{"formula": "cubic diamond (carbon)", "case": "N interstitial, charge 0, spin 1/2, about C2v symmetry, nucleus: C with 4 C at 1.52 to 1.55 Å, 2.47 Å from the atom with the most spin, mean of 2 alike", "xc": "HSE06", "principal ¹³C hyperfine coupling constant of smallest magnitude [MHz]": 8.88, "A(¹³C) principal value (second largest in magnitude) [MHz]": 8.98, "A(¹³C) principal value (largest in magnitude) [MHz]": 12.4, "core-polarization contribution to the ¹³C isotropic hyperfine coupling constant [MHz]": 0.25}